Cu2NiSiO5 (space group C2/m) was studied in r2SCANh, where its formation enthalpy equals -1.7 eV per atom.
Ba7La16Cu4CoPt4O40 (space group P1) was studied in HSE06, where its formation enthalpy equals -2.7 eV per atom.
Within r2SCAN+rVV10, KBa2Pd (space group P-3m1) is found to have a formation enthalpy of -0.3 eV per atom.
Sc3AlN2 (space group P63/mmc) was studied in PBEsol, where its formation enthalpy equals -1.5 eV per atom.
Within r2SCAN+U+rVV10, NiPt3O6 (space group Cmmm) is found to have a formation enthalpy of -0.8 eV per atom.
SrRh4Sb12 (space group Im-3) was studied in r2SCAN, where its formation enthalpy equals -0.5 eV per atom.
SrLu2O4 (space group Pnma) was studied in r2SCAN, where its formation enthalpy equals -3.6 eV per atom.
Ag2RuBr6 (space group R-3) was studied in r2SCAN+rVV10, where its formation enthalpy equals -0.4 eV per atom.
In4AsP3 (space group P-43m) was studied in r2SCAN+rVV10, where its formation enthalpy equals -0.4 eV per atom.
tetragonal perovskite strontium tin oxide was studied in r2SCAN, where its formation enthalpy equals -2.5 eV per atom.
Within r2SCAN+rVV10, AgAl3P2Te2 (space group P-4m2) is found to have a formation enthalpy of -0.5 eV per atom.
α-lithium gallium oxide (space group R-3m) was studied in r2SCAN, where its formation enthalpy equals -2.2 eV per atom.
Within r2SCAN, SrPd2Ga2 (space group P4/nmm) is found to have a formation enthalpy of -0.8 eV per atom.
Within r2SCAN, ScZr7 (space group P-6m2) is found to have a formation enthalpy of 0.0 eV per atom.
CdC6H6O6N2·5H2O (space group C2/c) was studied in r2SCAN+rVV10, where its formation enthalpy equals -0.9 eV per atom.
Within r2SCAN+rVV10, K2CaPbO4 (space group P2/m) is found to have a formation enthalpy of -1.9 eV per atom.
Within r2SCAN, Sc2Mo3Ge4 (space group Pnma) is found to have a formation enthalpy of -0.6 eV per atom.
Within r2SCAN, Cu2InGaS4 (space group I-42m) is found to have a formation enthalpy of -0.7 eV per atom.
Gd2Ni3 (space group Cmce) was studied in r2SCAN, where its formation enthalpy equals -0.3 eV per atom.
TiSi2O6 (space group C2/c) was studied in r2SCAN, where its formation enthalpy equals -3.1 eV per atom.
Bi15Mg32VO72 (space group P3) was studied in r2SCAN, where its formation enthalpy equals -2.1 eV per atom.
Mo2AlSi3 (space group P4mm) was studied in r2SCAN, where its formation enthalpy equals -0.4 eV per atom.
YScZr8N10 (space group P4/m) was studied in r2SCAN, where its formation enthalpy equals -2.0 eV per atom.
Within r2SCAN+rVV10, LiBaAs (space group P-6m2) is found to have a formation enthalpy of -1.1 eV per atom.